Calculations on sodium trihydroxozincate (NaZn(OH)3) (space group P4_2bc, no. 106) with DFT (r2SCAN) yield a calculated electronic band gap E_g in the nonpolar reference state of 3.59 eV.
Calculations on lead aluminate (PbAl2O4) (space group Ama2, no. 40) with DFT (r2SCAN) yield a calculated electronic band gap E_g in the nonpolar reference state of 3.72 eV.
Calculations on ZnCaSrSbP (space group Cmc2_1, no. 36) with r²SCAN+rVV10 yield a calculated electronic band gap E_g in the nonpolar reference state of 0.95 eV.
With DFT (r2SCAN), we obtain for Bi2AgSbO6 (space group R3, no. 146) a calculated electronic band gap E_g in the nonpolar reference state of 2.45 eV.